Fe₂Si [#164], ruthenium substituting for iron (next to 8 Fe), site fraction 1/24 | GGA-PBEsol | DOS within ~0.4 eV of E_F 0.717 states/eV per atom | spin polarization near E_F 17.52 % | total spin magnetic moment of the cell 22.77 Bohr magnetons | maximum site-projected spin moment 2.569 Bohr magnetons